compound	system	functional	remark	common logarithm of the upper bound to the total one-step unimolecular thermal decomposition rate in s⁻¹ at 100 °C	common logarithm of the upper bound to the total one-step unimolecular thermal decomposition rate in s⁻¹ at 200 °C	common logarithm of the upper bound to the total one-step unimolecular thermal decomposition rate in s⁻¹ at 300 °C	common logarithm of the upper bound to the total one-step unimolecular thermal decomposition rate in s⁻¹ at 400 °C
gaseous WO3	10 Pa in 100 Pa N$_{2}$	unimolecular rate theory on r2SCAN-D4//PBE0-D3(BJ)	the same calculation in ωB97M-V missed its lab check on main-group rates; the fastest channel needs a change of spin, so may be far slower	-71.1	-53.3	-41.7	-33.7